First-principles data

[DFT (r2SCAN)] Hf2S3SnTe3 in P3m1, #156: density of states within about 0.2 eV of the Fermi level = 0.202 states/eV per atom
[DFT-PBEsol] ordered W0.5Mo0.5C in Pmm2, #25: density of states within about 0.2 eV of the Fermi level = 0.187 states/eV per atom, mean Fermi velocity = 5.109 10⁵ m/s
[optB88-vdW] IrNi2 in P-6m2, #187: density of states within about 0.2 eV of the Fermi level = 1.968 states/eV per atom, spin polarisation near the Fermi level = -15.26 %, largest spin moment on one atom = 0.586 μB
[v2-sregTM] N4Ta3Ti3 in P4mm, #99, on the lattice of Ta3W3N4: density of states within about 0.2 eV of the Fermi level = 0.466 states/eV per atom
[DFT-PBEsol] Hf3W2 in R-3m, on the lattice of Ta3W2: density of states within about 0.2 eV of the Fermi level = 0.908 states/eV per atom
[TPSS] Mo2Al in I4/mmm: density of states within about 0.2 eV of the Fermi level = 0.841 states/eV per atom, mean Fermi velocity = 3.266 10⁵ m/s
[DFT-PBEsol] L12 Ag3Mg: density of states within about 0.2 eV of the Fermi level = 0.285 states/eV per atom
[WC] GeMoO2 in R-3m, #166 (remark: doubtful): density of states within about 0.2 eV of the Fermi level = 0.338 states/eV per atom
[DFT (r2SCAN)] CMo2N2Zr in Imm2, #44: density of states within about 0.2 eV of the Fermi level = 0.399 states/eV per atom, Drude plasma energy (mean over directions) = 4.966 eV, resistivity times mean free path, ρλ (mean over directions) = 11.03 10⁻¹⁶ Ω m²
[TPSS] CMoN4Nb4 in P3m1, #156: density of states within about 0.2 eV of the Fermi level = 0.235 states/eV per atom
[DFT (LDA)] CHf2S in R3m, #160 (remark: doubtful: the average over energy may be far from the value at the Fermi level itself, and can even change the other way): density of states within about 0.2 eV of the Fermi level = 0.101 states/eV per atom
[DFT-PBEsol] MoTi4 in R-3m, #166: density of states within about 0.2 eV of the Fermi level = 1.168 states/eV per atom, Drude plasma energy (mean over directions) = 3.454 eV, Drude plasma energy (in the basal plane) = 3.307 eV, Drude plasma energy (along c) = 3.731 eV, resistivity times mean free path, ρλ (mean over directions) = 12.13 10⁻¹⁶ Ω m², resistivity times mean free path, ρλ (in the basal plane) = 12.46 10⁻¹⁶ Ω m²
[DFT (r2SCAN)] ordered Si0.5Sn0.5 in P3m1, #156, +2.4% biaxial strain in the (10-10) plane, other dimensions held: density of states within about 0.2 eV of the Fermi level = 0.135 states/eV per atom, Drude plasma energy (mean over directions) = 1.561 eV, resistivity times mean free path, ρλ (mean over directions) = 108.8 10⁻¹⁶ Ω m², energy relative to the unstrained cell = 13.35 meV/atom, mean in-plane stress, positive in tension = 3.117 GPa
[DFT-PBEsol] CaCu2PSi in I4mm, #107: density of states within about 0.2 eV of the Fermi level = 0.211 states/eV per atom, shear modulus (Hill average) = 68.64 GPa, Young's modulus (Hill average) = 169.0 GPa, elastic constant C11 = 190.5 GPa, elastic constant C12 = 43.24 GPa, elastic constant C13 = 67.60 GPa
[DFT (r2SCAN)] CoNbRuSi2 in I-4m2, #119, on the lattice of NbCoNiSi2: density of states within about 0.2 eV of the Fermi level = 0.618 states/eV per atom
[DFT-PBEsol] Fe2InNb in Fm-3m, #225, +2% biaxial strain in the (110) plane: density of states within about 0.2 eV of the Fermi level = 0.347 states/eV per atom, mean Fermi velocity = 1.685 10⁵ m/s, energy relative to the unstrained cell = 12.28 meV/atom, mean in-plane stress, positive in tension = 6.733 GPa
[MS2] AlAs3BIn in P3m1, #156: density of states within about 0.2 eV of the Fermi level = 0.037 states/eV per atom
[HISS] RhSi2Ta2 in P4/mbm, #127: density of states within about 0.2 eV of the Fermi level = 0.399 states/eV per atom
[DFT (LDA)] AgCuZr4 in P4/mmm, #123, on the lattice of Zr4AuAg: density of states within about 0.2 eV of the Fermi level = 0.740 states/eV per atom
[DFT-PBEsol] CdSSe2Sn3Te in Amm2, #38: density of states within about 0.2 eV of the Fermi level = 0.118 states/eV per atom
[MS0] Mg5Ga in R32: density of states within about 0.2 eV of the Fermi level = 0.388 states/eV per atom
[DFT (r2SCAN)] BaBiO6Pt in P312, #149, +1% uniaxial strain along [11-20]: density of states within about 0.2 eV of the Fermi level = 0.870 states/eV per atom, energy relative to the unstrained cell = 0.449 meV/atom, uniaxial stress, positive in tension = 0.916 GPa
[DFT (r2SCAN)] In2N in I41/amd: density of states within about 0.2 eV of the Fermi level = 0.432 states/eV per atom
[DFT (r2SCAN)] Zr4CB3 in P2/m: density of states within about 0.2 eV of the Fermi level = 0.396 states/eV per atom
[TASK] In2GaBi3 in I-4m2: density of states within about 0.2 eV of the Fermi level = 0.029 states/eV per atom
[hybrid DFT (HSE06)] ordered NiGa0.25Al0.75 in P4/mmm, #123: density of states within about 0.2 eV of the Fermi level = 0.299 states/eV per atom
[SOGGA] La2P2PdPt in P-6m2, #187: density of states within about 0.2 eV of the Fermi level = 0.378 states/eV per atom
[SCAN] HfN in P63/mmc, on the lattice of NbN: density of states within about 0.2 eV of the Fermi level = 0.304 states/eV per atom, mean Fermi velocity = 5.523 10⁵ m/s
[hybrid DFT (HSE06)] Hf4PdPt in P4/mmm, #123, +2.4% uniaxial strain along [001]: density of states within about 0.2 eV of the Fermi level = 0.451 states/eV per atom, uniaxial stress, positive in tension = 1.746 GPa
[r²SCAN+SOC] VNbWC3 in I4mm, +1% uniaxial strain along [100]: density of states within about 0.2 eV of the Fermi level = 0.462 states/eV per atom, energy relative to the unstrained cell = 1.479 meV/atom, uniaxial stress, positive in tension = 4.642 GPa
[DFT-PBEsol] Cd4Co in I4/m, +2.25% biaxial strain in the (001) plane: density of states within about 0.2 eV of the Fermi level = 0.498 states/eV per atom, energy relative to the unstrained cell = 3.810 meV/atom, mean in-plane stress, positive in tension = 1.386 GPa
[optB88-vdW] CuIrZr in Cmcm, #63: density of states within about 0.2 eV of the Fermi level = 0.560 states/eV per atom